DFT results

Q: What does r2SCAN+rVV10 give for the Au(111)/BaO(001) (rock salt type) interface (remark: this method failed a lab check: a work of adhesion's change between two substrates)?
A: The work of separation W_sep is 0.800 J m-2, the work of adhesion W_ad (at most 2γ_metal) is 0.801 J m-2 and the Young contact angle θ_Y is 110 °.

Task: estimate the r2SCAN+rVV10 result for paraelectric BaAl2O4(0001) covered by monoclinic TaSb2(001) (remark: this method failed a lab check: work of separation).
Answer: work of separation W_sep 1.59 J m-2

Q: What does r2SCAN+rVV10 give for rock-salt NaH(100) covered by cubic LaZn(100), fit 2 (remark: this method failed a lab check: work of separation)?
A: The work of separation W_sep is 0.799 J m-2.

Task: estimate the r2SCAN+rVV10 result for monoclinic As2Se3(010) covered by cubic VN(100) (remark: this method failed a lab check: work of separation).
Answer: work of separation W_sep 0.508 J m-2

Task: estimate the r2SCAN+rVV10 result for Fm-3m Cu(110) on Aea2 Si2CN4(100) (remark: this method failed a lab check: work of separation).
Answer: work of separation W_sep 1.44 J m-2

Task: estimate the r2SCAN+rVV10 result for InSe(0001) [P-6m2] covered by hexagonal NbSi2(0001) (remark: this method failed a lab check: work of separation).
Answer: work of separation W_sep 0.602 J m-2

Q: What does r2SCAN+rVV10 give for trigonal SiO2(01-11) covered by rhombohedral B(11-20)?
A: The work of separation W_sep is 2.21 J m-2, the minimum atom–atom distance between film and substrate is 1.40 Å and the potential step due to the interface dipole is -0.275 eV.

Task: estimate the r2SCAN+rVV10 result for the In(101)/Ta-terminated Ta2N(0001) (ε-Fe2N type) interface.
Answer: work of separation W_sep 3.04 J m-2, work of adhesion W_ad (at most 2γ_metal) 1.03 J m-2, Young contact angle θ_Y 0 ° and metal–substrate distance 2.39 Å

Task: estimate the r2SCAN+rVV10 result for tetragonal W5Si3(101) covered by tetragonal Ta5Si3(101).
Answer: work of separation W_sep 5.98 J m-2, minimum atom–atom distance between film and substrate 2.52 Å and contact potential difference -0.695 eV

Q: What does r2SCAN+rVV10 give for fcc Cu(111) covered by monoclinic Ni3Sn4(100), fit 4?
A: The work of separation W_sep is 2.63 J m-2, the minimum atom–atom distance between film and substrate is 2.28 Å and the contact potential difference is -0.737 eV.

Q: What does r2SCAN+rVV10 give for rhombohedral RbDyS2(10-11) covered by cubic ScPt3(100) (remark: this method failed a lab check: work of separation)?
A: The work of separation W_sep is 1.12 J m-2.

Q: What does r2SCAN+rVV10 give for L12 VRh3(111) covered by fcc Rh(111)?
A: The work of separation W_sep is 5.44 J m-2, the minimum atom–atom distance between film and substrate is 2.62 Å and the contact potential difference is 0.0806 eV.

Q: What does r2SCAN+rVV10 give for Fm-3m Ag(110) on P63mc AlN(11-20), fit 2 (remark: this method failed a lab check: work of separation)?
A: The work of separation W_sep is 1.14 J m-2.

Q: What does r2SCAN+rVV10 give for tetragonal HfO2(100) covered by orthorhombic CsCuO(100), fit 3?
A: The work of separation W_sep is 0.979 J m-2, the minimum atom–atom distance between film and substrate is 2.04 Å and the potential step due to the interface dipole is -1.05 eV.

Task: estimate the r2SCAN+rVV10 result for cubic BaSnO3(110) covered by orthorhombic Ag2O3(010).
Answer: work of separation W_sep 1.62 J m-2, minimum atom–atom distance between film and substrate 1.98 Å and potential step due to the interface dipole 0.360 eV

Task: estimate the r2SCAN+rVV10 result for tetragonal WO3(001) covered by orthorhombic IrGe(001) (remark: this method failed a lab check: work of separation).
Answer: work of separation W_sep 0.814 J m-2